PtCuAl4 in R-3m, (11-20) surface, 4.1 Å film by PBEsol → electron work function 4.6 eV
AlInGa2O6 in R3 by MACE-MPA-0 (machine-learned potential) → elastic constant C44 73.66 GPa, ω_max(Γ) of the simulation cell 650.1 cm-1, ΔE_mix vs. R3 AlGa3O6 and R3 AlIn3O6 11.63 meV/atom, Poisson's ratio (Voigt–Reuss–Hill average) 0.300, v_L (polycrystal) 7.002 km/s, S-wave velocity of the polycrystalline material 3.745 km/s
(0001) SiGe surface in P63/mmc, 19.3 Å film, hydrogen-capped by optB88-vdW → electron affinity 3.9 eV
(100) KAuS surface in Cmcm, 15.7 Å film by r2SCAN+D4 → electron affinity 2.1 eV
(110) CsSc3Au2Te6 surface in C2/m, 8.0 Å film by optB88-vdW (remark: doubtful: it includes the strain energy of another functional's geometry) → surface energy 0.4 J/m2
Al in Fm-3m, neutral Al vacancy, 27-atom cell, from the pure elements by AM05 (remark: doubtful: it includes the strain energy of another functional's geometry) → formation enthalpy 0.9 eV [observed: Al (fcc, Fm-3m): vacancy formation energy 0.67 eV]
(100) Cd3SeS2 surface in Imm2, 4.2 Å film by r²SCAN → ionisation energy 6.1 eV
(001) γ-LiAlO2 surface, 4.7 Å film by revTPSS → electron affinity 2.4 eV